Computed values

* Ni3Sn4 (space group No. 12): HSE06 density of states within about 0.2 eV of the Fermi level 0.293 states/eV per atom
* La3SbBi2 (space group No. 164): HSE06 density of states within about 0.2 eV of the Fermi level 0.081 states/eV per atom, shear modulus (Hill average) 31.14 GPa, Young's modulus (Hill average) 78.06 GPa, elastic constant C11 91.95 GPa, elastic constant C12 27.14 GPa, elastic constant C13 39.25 GPa
* YRh2B2 (space group No. 70): LAK density of states within about 0.2 eV of the Fermi level 0.391 states/eV per atom
* Ca2Rh2Ag (space group No. 71): r2SCAN density of states within about 0.2 eV of the Fermi level 0.777 states/eV per atom
* In2Ga2Sb3As (space group No. 156), -3% biaxial strain in the (0001) plane: MS-PBEl density of states within about 0.2 eV of the Fermi level 0.082 states/eV per atom, mean in-plane stress, positive in tension -2.825 GPa
* MoNi4 (space group No. 87), -3% biaxial strain in the (001) plane: r2SCAN density of states within about 0.2 eV of the Fermi level 1.050 states/eV per atom, energy relative to the unstrained cell 19.71 meV/atom, mean in-plane stress, positive in tension -9.634 GPa
* FePtPdNi5 (space group No. 123): LDA density of states within about 0.2 eV of the Fermi level 1.286 states/eV per atom, spin polarisation near the Fermi level -51.15 %, largest spin moment on one atom 2.767 μB
* Ti2Rh (space group No. 139), -1.2% biaxial strain in the (001) plane: PBEsol (remark: doubtful: the average over energy may be far from the value at the Fermi level itself, and can even change the other way) density of states within about 0.2 eV of the Fermi level 0.451 states/eV per atom
* Zr2BiSb (space group No. 160), -2.25% uniaxial strain along [0001], other dimensions held: r²SCAN-L density of states within about 0.2 eV of the Fermi level 0.308 states/eV per atom, mean Fermi velocity 2.808 10⁵ m/s
* Hf2TiSe3Te3 (space group No. 156): rev-vdW-DF2 density of states within about 0.2 eV of the Fermi level 0.279 states/eV per atom
* Ru2Rh (space group No. 194): r²SCAN+SOC density of states within about 0.2 eV of the Fermi level 0.966 states/eV per atom
* PbWF6 (space group R-3): r2SCAN density of states within about 0.2 eV of the Fermi level 1.789 states/eV per atom
* Nb2Si (space group No. 140): r²SCAN-L density of states within about 0.2 eV of the Fermi level 0.700 states/eV per atom
* AuSn2 (space group No. 58), +4.5% biaxial strain in the (010) plane, other dimensions held: HSE06 density of states within about 0.2 eV of the Fermi level 0.329 states/eV per atom, energy relative to the unstrained cell 40.08 meV/atom, mean in-plane stress, positive in tension 4.918 GPa
* FeB2 (space group P6/mmm), on the lattice of MoB2: optB88-vdW density of states within about 0.2 eV of the Fermi level 0.627 states/eV per atom, mean Fermi velocity 3.163 10⁵ m/s, spin polarisation near the Fermi level -16.55 %, largest spin moment on one atom 2.846 μB
* Ti3InSi2 (space group No. 123), on the lattice of Ti3InAl2: vdW-DF3-opt1 density of states within about 0.2 eV of the Fermi level 0.709 states/eV per atom
* W3MoRu2 (space group No. 65), on the lattice of Nb3MoRu2: PBEsol density of states within about 0.2 eV of the Fermi level 0.931 states/eV per atom
* La3C2 (space group No. 164): LDA density of states within about 0.2 eV of the Fermi level 0.474 states/eV per atom
* Zr2Ir (space group No. 140): OFR2 density of states within about 0.2 eV of the Fermi level 1.125 states/eV per atom
* MgAuAl4 (space group C2/m): WC density of states within about 0.2 eV of the Fermi level 0.365 states/eV per atom
* RuPt (space group Pmma): HSE06 density of states within about 0.2 eV of the Fermi level 1.015 states/eV per atom, mean Fermi velocity 3.803 10⁵ m/s
* TiPtPd2 (space group P4/mmm): LDA (remark: doubtful: the average over energy may be far from the value at the Fermi level itself, and can even change the other way) density of states within about 0.2 eV of the Fermi level 0.390 states/eV per atom, mean Fermi velocity 2.463 10⁵ m/s
* RhSn (space group No. 194), on the lattice of RhBi: r2SCAN density of states within about 0.2 eV of the Fermi level 0.428 states/eV per atom, mean Fermi velocity 7.115 10⁵ m/s
* TaRh (space group No. 63): PBEsol density of states within about 0.2 eV of the Fermi level 0.731 states/eV per atom, mean Fermi velocity 3.781 10⁵ m/s, Drude plasma energy (mean over directions) 4.662 eV, resistivity times mean free path, ρλ (mean over directions) 10.57 10⁻¹⁶ Ω m², energy relative to the P4/mmm structure 41.53 meV/atom
* TiPd2Zn (space group No. 139): r²SCAN-L density of states within about 0.2 eV of the Fermi level 0.786 states/eV per atom, mean Fermi velocity 1.556 10⁵ m/s
* Sr2AgGa (space group Amm2): PBEsol density of states within about 0.2 eV of the Fermi level 0.787 states/eV per atom, mean Fermi velocity 3.908 10⁵ m/s, shear modulus (Hill average) 12.47 GPa, Young's modulus (Hill average) 32.96 GPa, Drude plasma energy (mean over directions) 3.814 eV, resistivity times mean free path, ρλ (mean over directions) 16.72 10⁻¹⁶ Ω m²
* Mn3Ga2Al (space group Cmmm), +4.5% shear strain between [010] and [001]: r2SCAN density of states within about 0.2 eV of the Fermi level 0.455 states/eV per atom, spin polarisation near the Fermi level -34.51 %, largest spin moment on one atom 2.995 μB, energy relative to the unstrained cell 8.257 meV/atom, shear stress 4.419 GPa
* Nb3MoCN2 (space group No. 71): r2SCAN density of states within about 0.2 eV of the Fermi level 0.373 states/eV per atom
* Nb6TaZn (space group No. 139): HSE06 density of states within about 0.2 eV of the Fermi level 0.908 states/eV per atom
* AgPd5Al4 (space group No. 123): PBEsol density of states within about 0.2 eV of the Fermi level 0.325 states/eV per atom, shear modulus (Hill average) 52.49 GPa, Young's modulus (Hill average) 142.3 GPa, elastic constant C11 209.0 GPa, elastic constant C12 134.9 GPa, elastic constant C13 149.5 GPa
* ZnCo2In (space group No. 123): rMS-RPBEl density of states within about 0.2 eV of the Fermi level 0.517 states/eV per atom, mean Fermi velocity 4.145 10⁵ m/s
* Zn2ScPd3 (space group No. 123), on the lattice of Mg2ScPd3: PBEsol density of states within about 0.2 eV of the Fermi level 0.450 states/eV per atom, Drude plasma energy (mean over directions) 5.326 eV, Drude plasma energy (in the basal plane) 5.233 eV, Drude plasma energy (along c) 5.507 eV, resistivity times mean free path, ρλ (mean over directions) 11.38 10⁻¹⁶ Ω m², resistivity times mean free path, ρλ (in the basal plane) 12.60 10⁻¹⁶ Ω m²